DFT results

ZnGeCSe (R3m), (11-20) slab, thickness t = 7.1 Å by DFT-PBE -> electron affinity (EA) 4.27 eV
lead bromide PbBr2 (P-3m1), sheet, 3-layer-thick film by rev-vdW-DF2 -> cleavage energy Ecl 0.18 J/m2